We ran MS-PBEl on TaTi3P2 (I4mm) and found that its energy of formation is -0.92 eV/atom. When Ga2S2Te (R-3m, #166) is calculated with LDA, the volume is 20.5 Å³/atom. We ran LDA on YAl2BP4 (Imm2) and found that its density of states within about 0.2 eV of the Fermi level is 0.309 states/eV per atom. When Ag6BiSbO8 (R3, #146) is calculated with TM, the density of states within about 0.4 eV of the Fermi level is 0.312 states/eV per atom. When Ag2GeO3 (silver metagermanate) (Cc, #9) is calculated with SevenNet-l3i5 (machine-learned potential), the energy of formation is -0.82 eV/atom. When ordered AlP0.25Sb0.75 (R3m, #160) is calculated with PBEsol, the energy of formation is -0.17 eV/atom. When BaGe3Te4 (Pm, #6) ((100)-plane biaxial strain: +1.5%) is calculated with B3LYP, the calculated band gap is 1.43 eV. When In7GaSe4S4 (P3m1, #156) is calculated with GW (G0W0 from PBEsol), the calculated smallest direct gap is 1.376 eV. When CaOsFeP2 (I-4m2, #119) is calculated with LDA, the energy of formation is -0.86 eV/atom. When PSF3 (thiophosphoryl trifluoride) (Pmn2_1, #31) (under 2 GPa pressure) is calculated with HSE06+D3, the calculated band gap is 6.08 eV. We ran MS0 on Sr2RhMnN (P4/mmm, #123) and found that its energy of formation is -0.10 eV/atom. When Mo2CrN (P6_3/mmc, #194) is calculated with HSE06 (remark: doubtful: it includes the strain energy of another functional's geometry), the energy of formation is 0.15 eV/atom. We ran r2SCAN on SrHOCl (P6_3mc, #186) and found that its mean electron mass is 0.42 m_e. We ran HSE06 on Hf4AuGeC2 (P-6m2, #187) ((0001)-plane biaxial strain: +3%) and found that its calculated band gap is 0.00 eV. We ran PBEsol on Pd5Ag2As (I4/mmm, #139) ((110)-plane biaxial strain: -1.5%) and found that its volume is 15.0 Å³/atom. When CdSiO3 (cadmium metasilicate) (R-3c, #167) is calculated with MACE-MPA-0 (machine-learned potential), the energy of formation is -1.98 eV/atom. Measurements on CdSiO3 (phase not stated) find a formation enthalpy of -1189 kJ/mol, or -2.465 eV/atom (298 K). When La2Au3Al4Ge (P-4m2, #115) is calculated with r2SCAN, the lattice constant a is 4.461 Å, the lattice constant c is 10.39 Å, the density is 8.424 g/cm³, the mean distance to the nearest neighbour is 2.719 Å, the shortest distance from Au to its first shell of neighbours is 2.502 Å and the longest distance from Au to its first shell of neighbours is 2.614 Å. We ran HISS on Mg4Pd6SnPb (C2/m) and found that its density of states within about 0.4 eV of the Fermi level is 0.277 states/eV per atom. When Ti3Te4 (R-3) (-1% biaxial strain in the (0001) plane) is calculated with HSE06, the volume is 28.0 Å³/atom. When Co2Al5 (P6_3/mmc, #194) (+1.6% biaxial strain parallel to (11-20), zero out-of-plane strain) is calculated with r2SCAN, the mean distance to the nearest neighbour is 2.383 Å, the shortest distance from Al to its first shell of neighbours is 2.344 Å and the longest distance from Al to its first shell of neighbours is 3.122 Å. We ran r2SCAN+rVV10 on Pb3CdS4 (Amm2) and found that its lattice constant a is 8.350 Å, its lattice constant b is 4.003 Å, its lattice constant c is 11.85 Å, its density is 7.227 g/cm³ and its mean distance to the nearest neighbour is 2.688 Å. We ran PET-OMat-S (machine-learned potential) on ZrMn2Pd9 (P4/mmm, #123) (uniaxial [100] strain of +2.4%) and found that its energy relative to the unstrained cell is 2.705 meV/atom and its uniaxial stress, positive in tension is 2.446 GPa. We ran r2SCAN on ordered ZrTe0.75Se1.25 (Pm, #6) and found that its calculated band gap is 0.31 eV. We ran PBEsol+D3(BJ) on CaAu2Al (P63/mmc) (on the lattice of CaCu2Al) and found that its density of states within about 0.2 eV of the Fermi level is 0.403 states/eV per atom. When Fe2Co5Ni5 (C2/m, #12) (+1% biaxial strain parallel to (010), zero out-of-plane strain) is calculated with r2SCAN, the density of states within about 0.4 eV of the Fermi level is 0.819 states/eV per atom, the spin polarisation near the Fermi level is -67.04 % and the largest spin moment on one atom is 3.025 μB. When GaTaO4 (P1) is calculated with PET-MAD-S 1.6+D3(BJ) (machine-learned potential), the bulk modulus is 175 GPa. When RbAlPH (P6_3mc, #186) is calculated with HSEsol, the calculated smallest direct gap is 3.367 eV. When antiperovskite Fe3CuN is calculated with WC, the net moment is 1.35 μB/atom. We ran SevenNet-l3i5 (machine-learned potential) on Mo2Cr2C3 (C2/m, #12) (uniaxial [010] strain of -1.5%) and found that its energy relative to the unstrained cell is 1.168 meV/atom and its uniaxial stress, positive in tension is -2.317 GPa. When Bi2InSe4Cl (C2/m, #12) is calculated with PBEsol, the calculated band gap is 0.89 eV. We ran MACE-MPA-0 (machine-learned potential) on RuCo2IrRh2Al6 (Fmm2, #42) and found that its bulk modulus is 207 GPa. When Hf3Ti3Ni4Zn2 (I4/mmm, #139) (I4/mmm site ordering, fraction of unlike pairs = 78%) is calculated with PET-OMat-S (machine-learned potential), the energy relative to the I4/mmm order with 100% unlike pairs is 3.158 meV/atom.